First-principles data

LiMgSb (P63mc), (11-20) slab; r2SCAN+rVV10; surface energy 0.66 J/m2
Ti2BN (I41/amd), (001) slab; r²SCAN; surface energy 1.96 J/m2
BeNiAl4O8 (R-3m), (01-15) surface; r2SCAN+U (remark: may be polar); surface energy 1.72 J/m2
CdGeN2 (I-42d), (116) slab; r²SCAN; surface energy 1.82 J/m2